We ran PBE on the (11-20) surface of potassium yttrium sulfide (KYS2) (R-3m) (8.1 Å thick layer) and found that its calculated lowest direct bandgap is 2.527 eV.

When the (100) surface of platinum nickel aluminum arsenide (PtNiAlAs) (Pmn2_1) (7.4 Å thick layer) is calculated with PET-OMat-S (machine-learned potential), the surface energy is 1.1 J/m².